DFT results

* Co₈La₃P₈Pr (space group #123): GGA-PBE volume 15.9 Å³ per atom
* HfO₈Si₂Sn (space group #65): r²SCAN volume 10.0 Å³ per atom
* CoPdPt (space group #44): GGA-PBEsol volume 13.5 Å³ per atom
* FeNbO₆Pb₂ (space group #123), -0.8% uniaxial strain along [001]: GGA-PBEsol volume 12.3 Å³ per atom